MACE-MPA-0 (machine-learned potential) predicts that barium manganese tin oxide (Ba<sub>2</sub>MnSnO<sub>6</sub>) (#164) (uniaxially strained by +1% along [0001], zero transverse strain) has an E(ε) − E(0) of 0.937 meV atom⁻¹ and a uniaxial stress (tension positive) of 1.884 GPa. DFT (PBEsol) gives cesium rubidium platinum iodide (CsRbPtI<sub>6</sub>) (#216) (ε<sub>biax</sub> = -0.8% in the (111) plane) a volume of 38.7 Å³ per atom. DFT (PBE) gives Cd4Hg2S5Te (P3m1) (remark: doubtful) a second-order elastic constant C<sub>13</sub> of 32.55 GPa, a second-order elastic constant C<sub>33</sub> of 80.05 GPa and a second-order elastic constant C<sub>44</sub> of 12.87 GPa. In the lab, Y2O3 (Ia-3) shows a formation enthalpy of -1905.3 kJ/mol (298 K). MACE-MPA-0 (machine-learned potential) gives monoclinic yttrium(III) oxide (#12) an E<sub>f</sub> of -3.66 eV/atom.